Computed values

Formula & Space group & Case & Functional & Remark & Result \\
\hline
Ti$_{5}$Ru$_{3}$ & #123 & - & vdW-DF3-opt1 & - & electronic DOS in a window of about ±0.2 eV centered on the Fermi energy 0.694 states/eV per atom \\
H$_{5}$NBr$_{2}$ & #44 & at 6 GPa & DFT-LDA & without LO-TO splitting & highest optical phonon frequency at Γ 3143 cm-1 \\